Computed values

* HfZrTiS6 in Cm: PET-OMAD-S+D3(BJ) (machine-learned potential) shear modulus (Hill average) 34.01 GPa, Young's modulus (Hill average) 83.31 GPa, Poisson's ratio (Hill average) 0.225
* YSeI in Pmmn, (001) biaxial strain, ε = -2%: HSE06+D3 lowest optical phonon at the zone centre (negative if imaginary) 40.21 cm⁻¹
* Cs2Na2CdP2 in R-3m: PET-MAD-S 1.6 (machine-learned potential) elastic constant C11 26.99 GPa, elastic constant C12 8.56 GPa, elastic constant C13 12.06 GPa, elastic constant C33 23.52 GPa, elastic constant C44 1.02 GPa
* CaPb2SnTe4 in P2/m, [001] axis strained uniaxially by +2.4%: DFT-r2SCAN energy relative to the unstrained cell 2.900 meV/atom, uniaxial stress, positive in tension 1.160 GPa
* HfZrGe in P4/nmm: DFT (LDA) volume 18.8 Å³/atom
* HfNbV2C4 in Pmm2: DFT-r2SCAN density of states within about 0.2 eV of the Fermi level 0.410 states/eV per atom
* fluorite-type nickel disilicide, (111) biaxial strain, ε = +1.2%: DFT-PBEsol theoretical band gap 0.00 eV
* CsRb2CeCl6 in R3: DFT-PBEsol (remark: without LO-TO splitting) highest zone-center phonon frequency 244 cm-1